Calculated properties

r²SCAN+rVV10 predicts that a surface Ir atom (bonded to 9 Ir, and to Mo of the adsorbate; 0.2 Å above the adsorbate-free surface's top heavy atom) beside intact adsorbed MoF6 on clean Ir(111) surface (adsorbate coverage of 0.98 per nm²) (remark: partly dissociated, with a bond stretched by over 18%) has a shortest bond length Ir-Ir of 2.71 Å, a longest bond length Ir-Ir of 2.80 Å and a bond length Ir-Mo (to the adsorbate) of 2.37 Å.